## the (30-32) twin boundary in WC-type WC
r²SCAN results
remark: not checked against measurements
ideal work of separation referenced to relaxed pristine surfaces: 4.40 J m-2
ideal work of cleavage of the bulk crystal on the GB planes: 7.96 J m-2

## Σ41 (540)[001] symmetric tilt grain boundary in fcc Al
r²SCAN results
remark: not checked against measurements
ideal work of separation referenced to relaxed pristine surfaces: 1.78 J m-2
ideal work of cleavage of the bulk crystal on the GB planes: 2.25 J m-2

## the Σ43 (335)[1-10] symmetric tilt grain boundary in rock-salt TiC
r²SCAN results
remark: not checked against measurements
ideal work of separation referenced to relaxed pristine surfaces: 7.45 J m-2
ideal work of cleavage of the bulk crystal on the GB planes: 9.54 J m-2

## (43-74) twin boundary in hcp ruthenium
r²SCAN results
remark: not checked against measurements; a lower structure may exist; may depend on the cell's size
ideal work of separation referenced to relaxed pristine surfaces: 5.03 J m-2

## [1-10]-axis Σ3 (55-4)/(-1-18) asymmetric tilt CSL boundary in W (bcc)
r²SCAN results
remark: not checked against measurements
ideal work of separation referenced to relaxed pristine surfaces: 6.57 J m-2
ideal work of cleavage of the bulk crystal on the GB planes: 8.12 J m-2

## the Σ27 (115)[1-10] symmetric tilt grain boundary in rock-salt MgO
r²SCAN results
remark: not checked against measurements
ideal work of separation referenced to relaxed pristine surfaces: 2.89 J m-2
ideal work of cleavage of the bulk crystal on the GB planes: 5.14 J m-2

## the Σ19 (532)[-111] symmetric tilt grain boundary in diamond-cubic Si
r²SCAN results
remark: not checked against measurements
ideal work of separation referenced to relaxed pristine surfaces: 2.44 J m-2
ideal work of cleavage of the bulk crystal on the GB planes: 3.32 J m-2

## (31-44) twin boundary of MoP in its WC-type structure
r²SCAN results
remark: not checked against measurements
ideal work of separation referenced to relaxed pristine surfaces: 2.64 J m-2
ideal work of cleavage of the bulk crystal on the GB planes: 4.29 J m-2

## (20-21)[1-210] symmetric tilt grain boundary in AlB2-type TiB2
r²SCAN results
remark: not checked against measurements
ideal work of separation referenced to relaxed pristine surfaces: 5.60 J m-2
ideal work of cleavage of the bulk crystal on the GB planes: 8.02 J m-2

## (31-43) twin boundary in hcp titanium
r²SCAN results
remark: not checked against measurements; r2SCAN puts another bulk phase lower; may depend on the cell's size; the boundary is a wide layer
ideal work of separation referenced to relaxed pristine surfaces: 3.48 J m-2

## rock-salt TiN Σ17 (530)[001] symmetric tilt grain boundary
r²SCAN results
remark: not checked against measurements
ideal work of separation referenced to relaxed pristine surfaces: 2.73 J m-2
ideal work of cleavage of the bulk crystal on the GB planes: 4.90 J m-2

## β-Ga2O3 (-312)-TB
r²SCAN results
remark: not checked against measurements; a lower structure may exist
ideal work of separation referenced to relaxed pristine surfaces: 1.87 J m-2